| Crystal | Space group | System | Theory | Remark | Defect formation enthalpy with the Fermi energy at midgap [eV] |
|---|---|---|---|---|---|
| monoclinic ZnWO4 | - | interstitial hydrogen (H(i)), defect formation energy minimized over growth conditions | r2SCAN with HSE06 band edges | further charges may be stable | -0.26 |
| scheelite LuNbO4 | - | erbium on the lutetium site (Er(Lu)), defect formation energy minimized over growth conditions | r2SCAN with HSE06 band edges | further charges may be stable | 0.07 |
| SrLaSbTe | R3m | Y on Sr's site, in the growth that favours it most | r2SCAN+rVV10 with HSE06 band edges | - | -0.22 |
| orthorhombic Sr2SnO4 | Cmce | strontium monovacancy (V(Sr)), defect formation energy minimized over growth conditions | r2SCAN with HSE06 band edges | - | 1.87 |